Computed values

r²SCAN+rVV10 gives Cu2GaAlTe4 [I-42m] (at 300 K) a κ_L along a in a single 100 nm grain of 5.7 W m-1 K-1, an intragranular κ_lat along the b axis (grain size 100 nm) of 5.7 W m-1 K-1 and a lattice thermal conductivity along the c axis within a single 100 nm grain of 4.0 W m-1 K-1.

r²SCAN+rVV10 predicts that BaGaAlTe4 [P4/nbm] (at 300 K) has a κ_L along a in a single 100 nm grain of 1.0 W m-1 K-1, an intragranular κ_lat along the b axis (grain size 100 nm) of 1.0 W m-1 K-1 and a lattice thermal conductivity along the c axis within a single 100 nm grain of 1.6 W m-1 K-1.

DFT-r2SCAN predicts that CdHPO3 [R-3, rhombohedral] (T/K = 600) has a κ_L along a in a single 100 nm grain of 1.1 W m-1 K-1, an intragranular κ_lat along the b axis (grain size 100 nm) of 1.1 W m-1 K-1 and a lattice thermal conductivity along the c axis within a single 100 nm grain of 1.2 W m-1 K-1.

DFT-r2SCAN predicts that GeTa2O6 [Cc, monoclinic] (T/K = 600) has a κ_L along a in a single 100 nm grain of 1.8 W m-1 K-1, an intragranular κ_lat along the b axis (grain size 100 nm) of 2.3 W m-1 K-1 and a lattice thermal conductivity along the c axis within a single 100 nm grain of 3.1 W m-1 K-1.

r²SCAN+rVV10 predicts that TaS4 [C2/c] (at 300 K) has a κ_L along a in a single 100 nm grain of 8.1 W m-1 K-1, an intragranular κ_lat along the b axis (grain size 100 nm) of 0.75 W m-1 K-1 and a lattice thermal conductivity along the c axis within a single 100 nm grain of 0.93 W m-1 K-1.

r²SCAN+rVV10 gives Y2Cs3Br9 [R-3c, rhombohedral] (T/K = 300) a κ_L along a in a single 100 nm grain of 0.27 W m-1 K-1, an intragranular κ_lat along the b axis (grain size 100 nm) of 0.27 W m-1 K-1 and a lattice thermal conductivity along the c axis within a single 100 nm grain of 0.35 W m-1 K-1.

r²SCAN+rVV10 predicts that MgCu2SiTe3S [Cm, monoclinic] (T/K = 300) has a κ_L along a in a single 100 nm grain of 2.7 W m-1 K-1, an intragranular κ_lat along the b axis (grain size 100 nm) of 2.2 W m-1 K-1 and a lattice thermal conductivity along the c axis within a single 100 nm grain of 2.2 W m-1 K-1.

r²SCAN+rVV10 gives SnBaOTe [Pnma, orthorhombic] (T/K = 600) a κ_L along a in a single 100 nm grain of 0.41 W m-1 K-1, an intragranular κ_lat along the b axis (grain size 100 nm) of 0.65 W m-1 K-1 and a lattice thermal conductivity along the c axis within a single 100 nm grain of 0.54 W m-1 K-1.

DFT-r2SCAN gives Nb21S8 [I4/m, tetragonal] (T/K = 300) (remark: metallic, and in good metals electrons carry most of the heat; the lattice part leaves out scattering by electrons, so may be too high) a κ_L along a in a single 100 nm grain of 2.8 W m-1 K-1, an intragranular κ_lat along the b axis (grain size 100 nm) of 2.8 W m-1 K-1 and a lattice thermal conductivity along the c axis within a single 100 nm grain of 10 W m-1 K-1.

r²SCAN+U predicts that betaI-CoLi2SiO4 (T/K = 600) has a κ_L along a in a single 100 nm grain of 3.3 W m-1 K-1, an intragranular κ_lat along the b axis (grain size 100 nm) of 3.5 W m-1 K-1 and a lattice thermal conductivity along the c axis within a single 100 nm grain of 4.2 W m-1 K-1.

r²SCAN+rVV10 gives CrBa2S3 [Pnma, orthorhombic] (T/K = 300) a κ_L along a in a single 100 nm grain of 1.1 W m-1 K-1, an intragranular κ_lat along the b axis (grain size 100 nm) of 2.1 W m-1 K-1 and a lattice thermal conductivity along the c axis within a single 100 nm grain of 0.92 W m-1 K-1.

DFT-r2SCAN predicts that Ga4CdP4S [R3m, rhombohedral] (T/K = 300) has a κ_L along a in a single 100 nm grain of 13 W m-1 K-1, an intragranular κ_lat along the b axis (grain size 100 nm) of 13 W m-1 K-1 and a lattice thermal conductivity along the c axis within a single 100 nm grain of 2.9 W m-1 K-1.